First-principles data

At the DFT-r2SCAN level, Fr2PdH6 (Fm-3m, no. 225) (2 GPa) shows a low-frequency dielectric constant of 5.2. According to DFT-PBEsol, AlB7N8 (P3m1) (+1% biaxial strain in the (0001) plane) has a lowest zone-center optical phonon frequency (negative if imaginary) of 128.8 cm^-1, a lattice thermal conductivity at 300 K, averaged over x, y and z of 230.4 W m⁻¹ K⁻¹, a κ_lat ⊥ c at 300 K of 294.6 W m⁻¹ K⁻¹, a c-axis lattice thermal conductivity at 300 K of 102.0 W m⁻¹ K⁻¹ and an average κ_L at 300 K (isotopically pure) of 301.2 W m⁻¹ K⁻¹. At the DFT-r2SCAN level, SiSnGe2O8 (Imm2) shows an enthalpy of formation of -2.02 eV per atom. At the MACE-MPA-0 (machine-learned potential) level, TaTiW2 (Imm2) shows an enthalpy of formation of -0.07 eV per atom.